Simulation summary

compound & space group & system & method & remark & result \\
\hline
Ta2TiNb12 & I4/m & - & HSE03 & - & volume 17.8 Å³ per atom \\
La$_3$Pt$_4$Zn$_2$Cd$_2$ & Imm2 & - & PET-OMAD-S (machine-learned potential) & - & transverse speed of sound in a polycrystal 1.258 km/s; elastic Debye temperature 153.2 K \\
YSc$_2$Pd$_3$ & P4/mmm & - & vdW-DF3-opt2 & doubtful: it includes the strain energy of another functional's geometry & energy of formation -0.91 eV per atom \\
CoAu$_3$Al$_6$ & P3m1 & (11$\bar{2}$0) surface, 4.2 Å film & LDA & doubtful: it includes the strain energy of another functional's geometry & surface energy 1.34 J/m² \\
GeBiSbSe$_4$ & Pm & - & SCAN+rVV10 & doubtful: it includes the strain energy of another functional's geometry & energy of mixing from GeBi2Se4 and GeSb2Se4 in the R3m structure 0.650 meV/atom \\
NbGeAs & P4/nmm & (100) surface, 8.9 Å film & PBEsol & - & surface energy 1.71 J/m² \\
La$_3$AuAg$_3$ & Imm2 & (100) surface, 7.4 Å film & vdW-DF-cx & - & calculated band gap 0.00 eV \\
V$_4$Mo$_5$ & I4/mmm & (110) surface, 12.9 Å film & optB86b-vdW & - & work function 4.77 eV \\
ZrMn$_2$B$_2$ & I4/mmm & neutral native boron interstitial, 25-atom cell, from the pure elements & PET-OMat-S (machine-learned potential) & - & defect formation energy 1.50 eV \\
Ga$_2$Se$_2$Te & I4$_1$md & phosphorus replacing selenium, 1 in 12 & r2SCAN+D4 & - & calculated widest gap near the Fermi level 1.789 eV; calculated gap between filled and empty levels 0.000 eV \\
ZnCdGe$_2$P$_2$As$_2$ & C2 & - & r2SCAN & - & shear modulus (Hill average) 41.36 GPa; Young's modulus (Hill average) 104.3 GPa; highest zone-centre vibration of the computed cell 364.1 cm⁻¹; Poisson's ratio (Hill average) 0.261; longitudinal speed of sound in a polycrystal 5.082 km/s; transverse speed of sound in a polycrystal 2.892 km/s \\
BaLaNO & Pca21 & neutral N interstitial, 32-atom cell & r2SCAN & doubtful & calculated widest gap near the Fermi level 0.712 eV \\
CoNi$_2$Cu$_5$ & R3m & (11$\bar{2}$0) surface, 5.0 Å film & PBEsol & - & work function 4.54 eV \\
Ti$_2$Ir$_2$Co$_2$ZnAl & P$\bar{4}$m2 & neutral aluminum antisite on the titanium site (site 1 of 2), 32-atom cell & r2SCAN & - & mean outward shift of the defect site's first shell of neighbours -0.014 Å; largest shift of a host atom 0.016 Å \\
La$_2$Y$_3$ & R$\bar{3}$m & (11$\bar{2}$0) surface, 7.2 Å film & r2SCAN & - & density of states within about 0.2 eV of the Fermi level 1.521 states/eV per atom \\
MgPt$_{12}$Ga$_3$ & P4/mmm & neutral gallium monovacancy (site 1 of 2), 32-atom cell & WC & - & density of states within about 0.4 eV of the Fermi level 0.715 states/eV per atom \\